Cs₂PdPt₂Se₄ (No. 69) / PBEsol / highest zone-centre vibration of the computed cell: 245.9 cm⁻¹ / energy of mixing from Cs2Pd3Se4 and Cs2Pt3Se4 in the Fmmm structure: -3.803 meV/atom
Al₃GaTe₄ (No. 121) / r2SCAN / highest zone-centre vibration of the computed cell: 315.7 cm⁻¹
LiNO₂ (No. 44) / PBE / highest zone-centre vibration of the computed cell: 1333 cm⁻¹
ZnHgTe2 (P-4m2) / PBEsol / highest zone-centre vibration of the computed cell: 173.8 cm⁻¹ / energy of mixing from HgTe and ZnTe in the F-43m structure: 12.47 meV/atom
Ge₄BiSb₃Te₁₀ (No. 6) / PET-OMat-S (machine-learned potential) / highest zone-centre vibration of the computed cell: 169.6 cm⁻¹ / energy of mixing from Ge2Sb2Te5 and Ge2Bi2Te5 in the Cm structure: 0.883 meV/atom
LiNa₂AgO₂ (No. 15) / PBE / highest zone-centre vibration of the computed cell: 512.1 cm⁻¹
cubic perovskite KBiO3 (Pm-3m) / WC / highest zone-centre vibration of the computed cell: 598.7 cm⁻¹
Ge₂BiSbSe₅ (No. 8) / SevenNet-0 (machine-learned potential) / highest zone-centre vibration of the computed cell: 174.5 cm⁻¹